Calculated properties

wurtzite gallium nitride, B_Ga-V_Ga, charge state -1, C1 symmetry
functional: HSE06 at r2SCAN's lattice
average distance between the defect B atom and 2 neighboring N atoms: 1.618 Å